Q: What does DFT (r2SCAN) give for BaSrCdTeO6 [Cm]?
A: The computed direct gap E_g,dir is 2.287 eV.